Calculations on a freestanding ZrO2 membrane with (011) faces and 8 cation layers, derived from the polar oIII polymorph (Pca2_1) (polar axis c, with 3 H2O taken up on each face per 38 Å² cell) with one-shot HSE06 on r²SCAN+rVV10 orbitals and geometries (remark: the same calculation in r2SCAN+rVV10 missed its lab check; includes the effect of the field from its faces' net charge; the bare film is only metastable) yield a binding energy per adsorbed H2O relative to the pristine film (negative for favorable binding) of -1.189 eV.
Calculations on a freestanding Hf0.5Zr0.5O2 membrane with (110) faces and 6 cation layers, derived from the tetragonal P42/nmc polymorph (indexed on a 3.6 × 3.6 × 5.2 Å cell, Hf and Zr in alternate planes, with 1 HCl taken up on each face per 26 Å² cell) with r²SCAN+rVV10 (remark: not checked against measurements; the bare film is only metastable; it may have no barrier to the lower form; only metastable) yield a binding energy per adsorbed HCl relative to the pristine film (negative for favorable binding) of -1.950 eV.
Calculations on a freestanding HfO2 membrane with (001) faces and 6 cation layers, derived from the tetragonal P42/nmc polymorph (indexed on a 3.6 × 3.6 × 5.2 Å cell, with 2 NH3 taken up on each face per 25 Å² cell) with r²SCAN+rVV10 (remark: not checked against measurements; the bare film is only metastable; it may have no barrier to the lower form; only metastable) yield a binding energy per adsorbed NH3 relative to the pristine film (negative for favorable binding) of -0.941 eV.